{"formula": "PdNi2AgSn2", "sg": "Cmmm", "case": "+2.4% biaxial strain in the (100) plane", "xc": "r²SCAN+SOC", "density of states within about 0.2 eV of the Fermi energy [states/eV per atom]": 0.486, "strain-induced change in total energy [meV per atom]": 9.417, "average in-plane stress (tensile positive) [GPa]": 3.687}
{"formula": "TaSi", "sg": "P6̄m2", "case": "on the lattice of TaAs", "xc": "DFT-LDA", "density of states within about 0.2 eV of the Fermi energy [states/eV per atom]": 1.104, "Fermi velocity averaged over the Fermi surface [10⁵ m/s]": 2.926}
{"formula": "Sc₃Zn₄Si₂", "sg": "P6̄2m", "xc": "vdW-DF-cx", "density of states within about 0.2 eV of the Fermi energy [states/eV per atom]": 0.361}
{"formula": "PtZnSi", "sg": "F4̄3m", "xc": "HSE06 hybrid DFT", "density of states within about 0.2 eV of the Fermi energy [states/eV per atom]": 0.328, "Fermi velocity averaged over the Fermi surface [10⁵ m/s]": 12.04}